Calculated properties

formula & space group & theory & atomic volume [A^3/atom] \\
\hline
Li4V3(CO3)6 & P-1 & r²SCAN+U & 9.8 \\
Ca2YAgS4 & P2/m & r²SCAN & 22.3 \\